First-principles data

The (100) surface of Heusler Pd2MnAl (Fm-3m) (ending in half a plane of MnAl over 2 Pd) was studied in DFT-r2SCAN, where its surface energy equals 1.85 J/m2.
The (130) surface of BiTi8O7 (bismuth titanium oxide) (Cmmm) (terminated by a half layer of Bi, with O beneath) was studied in DFT-r2SCAN, where its outer atoms move out from slab middle (Bi) equals 0.03 Å.